First-principles data

Within HSE06 on r2SCAN geometries, a Ga atom (bonded to 4 O; 3.39 Å from the defect) at an O vacancy holding two H (charge 0; as two H on metals; the missing O was bonded to 3 In and 1 Zn; nearest metals In at 1.8 Å, Zn at 2.0 Å, In at 2.2 Å, In at 2.6 Å and Ga at 3.5 Å) in InGaZnO4 in the amorphous phase (remark: such values missed their lab check; a learned potential made the glass; includes a lasting rearrangement of the glass) is found to have a quadrupole coupling C_Q of ⁷¹Ga of 16.7 MHz.